DFT results

Ta3Co10Ni2Ge [Fmmm, No. 69]; r2SCAN; density: 11.76 g/cm^3; energy relative to the most stable decomposition products: 126 meV/atom; crystal binding energy relative to isolated atoms: 5.33 eV atom⁻¹; DOS(EF): 0.66 per eV per atom
VFeB6 [Pmmn, No. 59]; r2SCAN; total magnetic moment per atom: 0.0 Bohr magnetons per atom
Be2PoTe [Pna21, No. 33]; HSE06; computed smallest valence-to-conduction band separation at the same k-point: 2.68 eV
NaPb2BiS4 [P2/m, No. 10]; r2SCAN+rVV10; enthalpy of formation: -0.8 eV atom⁻¹
LiTlHgZnS4 [I-4]; HSE06; computed smallest valence-to-conduction band separation at the same k-point: 1.71 eV
Li5Ga4Al11O10N10 [Pmc21, No. 26]; HSE06; computed electronic band gap: 4.8 eV
Ba4Ti6O13N [Fmm2], temperature: 1300, phases: crystal; r2SCAN; crystal volume V at T = 1300 K from ab initio MD: 13.49 Å^3/atom
LiSr15(O2)16 [Cm]; r2SCAN0; enthalpy of formation: -2.0 eV atom⁻¹
CsTi9In2Bi5 [Amm2]; r2SCAN+rVV10; density: 7.26 g/cm^3; energy relative to the most stable decomposition products: 88 meV/atom; crystal binding energy relative to isolated atoms: 3.93 eV atom⁻¹; DOS(EF): 0.67 per eV per atom
Sr5EuYAl(BO3)6 [P1]; r2SCAN (remark: the magnetic order is undecided); total magnetic moment per atom: 0.2 Bohr magnetons per atom
Mg32TeSe25S6(11-20) surface [R3m, No. 160]; r2SCAN; surface energy σ: 0.6 J/m2
KAgIn2S4 [I-42m, No. 121], face: (0 0 1); r2SCAN+rVV10 (remark: with most of the surface rearranged); weighted surface energy of the Wulff shape: 0.31 J/m2; Wulff area fraction of the main facet family: 58 %; degree of flatness of the equilibrium particle shape: 1.27; elongation of the crystal's equilibrium form: 1; sphericity (Wulff construction): 0.83; energy of formation for a particle 5 nanometres in size: -0.679 eV atom⁻¹